First-principles data

According to r2SCAN molecular dynamics, one impact of a neutral 5 eV Cl atom on rearranged form of bare β-Si3N4(0001) (incident along the normal, on a line that passes 1.78 Å from N 0.8 Å below the top and 0.46 Å from Si 1.9 Å below the top, slab at 0 K, depths below the host's highest atom, negative above it) (remark: the total energy wasn't well conserved; one trajectory, not a mean) has a slab kinetic energy at 1.3 fs of 0.00 eV, a slab kinetic energy at 12.9 fs of 0.03 eV, a slab kinetic energy at 24.1 fs of 0.11 eV, a slab kinetic energy at 35.8 fs of 0.36 eV, a slab kinetic energy at 47.1 fs of 1.26 eV and a slab kinetic energy at 61.1 fs of 1.89 eV.
At the r2SCAN molecular dynamics level, one impact of a neutral 25 eV Cl atom on clean Mo(110) surface (at normal incidence, aiming point 0.1 Å from the highest Mo atom, line of incidence 0.10 Å from surface Mo and 1.47 Å from Mo at a depth of 2.1 Å, substrate at 0 K, depths relative to the highest substrate atom, positive into the substrate) (remark: one trajectory, not a mean) shows a slab kinetic energy at 0.7 fs of 0.00 eV, a slab kinetic energy at 5.9 fs of 0.00 eV, a slab kinetic energy at 11 fs of 0.01 eV, a slab kinetic energy at 16.2 fs of 0.17 eV, a slab kinetic energy at 20.4 fs of 5.88 eV and a slab kinetic energy at 28.6 fs of 18.56 eV.
According to r2SCAN molecular dynamics, one impact of a neutral 25 eV Ar atom on initially bare monoclinic HfO2(-111), after adding 10.7 HCl per nm² (target at 0 K, bombarded at normal incidence, line of incidence 1.65 Å from Cl (1.4 Å below the surface) and 0.67 Å from H (4.0 Å below), depth zero at the highest host atom, negative on the vacuum side) (remark: the total energy wasn't well conserved; one trajectory, not a mean) has a slab kinetic energy at 1.2 fs of 0.00 eV, a slab kinetic energy at 7.1 fs of 0.00 eV, a slab kinetic energy at 13 fs of 0.00 eV, a slab kinetic energy at 18.9 fs of 0.01 eV, a slab kinetic energy at 24.9 fs of 0.07 eV and a slab kinetic energy at 30.9 fs of 0.13 eV.
At the r2SCAN molecular dynamics level, one impact of a neutral 25 eV Xe atom on amorphous SiO2 with 1.4 free OH per nm² (incident along the normal, on a line that passes 0.34 Å from O 0.6 Å below the top and 1.46 Å from Si 1.2 Å below the top, slab at 0 K, depths below the host's highest atom, negative above it) (remark: the total energy wasn't well conserved; one trajectory, not a mean; a learned potential made the glass) shows a slab kinetic energy at 64.3 fs of 6.55 eV, a slab kinetic energy at 85.3 fs of 5.31 eV, a slab kinetic energy at 176.8 fs of 5.70 eV, a slab kinetic energy at 295.3 fs of 8.53 eV, a slab kinetic energy at 416.8 fs of 6.49 eV and a slab kinetic energy at 578.8 fs of 4.32 eV.
At the r2SCAN molecular dynamics level, one impact of a neutral 25 eV Ar atom on free monolayer of h-BN (incident along the normal, aimed at a point 0.1 Å from the middle of the widest gap between the top atoms, on a line that passes 1.35 Å from N at the top and 1.38 Å from B at the top, slab at 0 K, depths below the host's highest atom, negative above it) (remark: one trajectory, not a mean) shows a slab kinetic energy at 75.9 fs of 13.76 eV, a slab kinetic energy at 100.5 fs of 9.08 eV and a slab kinetic energy at 142.5 fs of 12.70 eV.
At the r2SCAN molecular dynamics level, one impact of a neutral 25 eV F atom on monolayer of MoS2 (incident along the normal, aimed at a point 0.1 Å from the highest Mo atom, on a line that passes 1.77 Å from S at the top and 1.80 Å from S at the top, slab at 0 K, depths below the host's highest atom, negative above it) (remark: one trajectory, not a mean) shows a slab kinetic energy at 108.8 fs of 7.62 eV and a slab kinetic energy at 653.6 fs of 5.98 eV.
At the r2SCAN molecular dynamics level, one impact of a neutral 25 eV Kr atom on GaN(0001), with three Cl for every four top Ga atoms (incident along the normal, on a line that passes 1.42 Å from Cl 1.8 Å above the top and 0.16 Å from Ga 0.1 Å below the top, slab at 0 K, depths below the host's highest atom, negative above it) (remark: one trajectory, not a mean) shows a slab kinetic energy at 66.5 fs of 10.36 eV, a slab kinetic energy at 145.1 fs of 8.84 eV, a slab kinetic energy at 209.7 fs of 9.51 eV, a slab kinetic energy at 285.5 fs of 8.53 eV, a slab kinetic energy at 330.4 fs of 7.57 eV and a slab kinetic energy at 372.5 fs of 7.09 eV.
At the r2SCAN molecular dynamics level, one impact of a neutral 25 eV Ne atom on pristine Si(100) in the p(2×2) asymmetric-dimer structure (at normal incidence, aiming point 0.1 Å from the highest Si atom, line of incidence 0.10 Å from surface Si and 1.82 Å from Si at a depth of 1.4 Å, substrate at 0 K, depths relative to the highest substrate atom, positive into the substrate) (remark: one trajectory, not a mean) shows a slab kinetic energy at 52.3 fs of 14.82 eV, a slab kinetic energy at 93.6 fs of 7.66 eV and a slab kinetic energy at 513.4 fs of 4.69 eV.
At the r2SCAN molecular dynamics level, one impact of a neutral 75 eV Ar atom on clean W(110) surface (θ = 0° from the surface normal, impact parameter b = 0.87 Å (W, top layer) and 0.84 Å (W, depth 2.1 Å), T_slab = 0 K, depth = 0 at the topmost host atom, negative above) (remark: one trajectory, not a mean) shows a slab kinetic energy at 19.4 fs of 5.54 eV, a slab kinetic energy at 23.3 fs of 16.37 eV, a slab kinetic energy at 36.4 fs of 35.47 eV, a slab kinetic energy at 49.6 fs of 32.92 eV, a slab kinetic energy at 61.5 fs of 26.73 eV and a slab kinetic energy at 73.3 fs of 25.72 eV.
At the r2SCAN molecular dynamics level, one impact of a neutral 15 eV Ar atom on clean (100) surface of TiN (at normal incidence, aiming point 0.1 Å from the highest-lying atom (N), impact line 0.10 Å from top N and 0.10 Å from Ti 2.2 Å deeper than the top, slab temperature 0 K, depths taken below the host's highest atom, negative above it) (remark: one trajectory, not a mean) shows a slab kinetic energy at 67.3 fs of 2.15 eV, a slab kinetic energy at 81.2 fs of 4.26 eV, a slab kinetic energy at 93.8 fs of 5.95 eV, a slab kinetic energy at 107.2 fs of 5.10 eV, a slab kinetic energy at 120.3 fs of 4.83 eV and a slab kinetic energy at 161.9 fs of 4.39 eV.